{"compound": "HgZnTe2", "space_group": "R3m", "system": "+2% biaxial strain in the (0001) plane", "method": "rev-vdW-DF2", "remark": "without LO-TO splitting", "maximum zone-center phonon frequency (no LO-TO splitting) [cm⁻¹]": 173}
{"compound": "hcp La", "method": "PBEsol", "remark": "without LO-TO splitting", "maximum zone-center phonon frequency (no LO-TO splitting) [cm⁻¹]": 82}
{"compound": "CdPSe3", "system": "free-standing 2D crystal", "method": "HSE06@PBE", "computed bandgap energy [eV]": 2.4}
{"compound": "zincite (ZnO)", "system": "-1% [0001] uniaxial strain", "method": "revPBE+D3(BJ)", "strain energy per atom [meV/atom]": 0.569, "uniaxial stress (+ tensile, − compressive) [GPa]": -1.439}
{"compound": "HfTaNb2N4", "space_group": "R-3m", "method": "LAK", "DOS within ~0.2 eV of EF [states/eV per atom]": 0.357}
{"compound": "orthorhombic PVO4", "space_group": "Cmcm", "system": "NSP calculation", "method": "PBEsol", "DOS within ~0.4 eV of EF [states/eV per atom]": 0.731, "total energy referenced to the ferromagnetically initialised calculation [meV per V atom]": 391.7}
{"compound": "ZrTi3O8", "space_group": "Cmmm", "system": "applied [100]–[010] shear of +4.5%", "method": "RPBE", "hole eff. mass (directional harmonic avg.) [m_0]": 3.590, "strain energy per atom [meV/atom]": 2.796, "τ [GPa]": 1.807}
{"compound": "W2SSeTe2", "space_group": "P3m1", "system": "under biaxial strain of +1.5% in the (0001) plane", "method": "r²SCAN+D3(BJ)", "computed bandgap energy [eV]": 0.3}
{"compound": "LaYGa2O6", "space_group": "P4/mmm", "method": "PBE", "electron band mass [m_0]": 0.58}
{"compound": "CoFePt6", "space_group": "I4/mmm", "method": "r2SCAN", "remark": "doubtful: it includes the strain energy of another functional's geometry", "ΔHf [eV/atom]": -0.2}
{"compound": "KNa3Ga6", "space_group": "I4mm", "system": "under biaxial strain of +1.5% in the (001) plane", "method": "LDA", "unit-cell edge length a [angstrom]": 5.952, "unit cell dimension c [angstrom]": 13.23, "density [g/cm^3]": 3.729, "avg. NN distance rNN [angstrom]": 2.745, "d_min(Ga–first shell) [angstrom]": 2.421, "longest center-to-vertex distance in the Ga coordination polyhedron [angstrom]": 3.273}
{"compound": "MgZn4O5", "space_group": "C2/m", "system": "+1.5% [001] uniaxial strain", "method": "r2SCAN", "strain energy per atom [meV/atom]": 1.800, "uniaxial stress (+ tensile, − compressive) [GPa]": 4.021}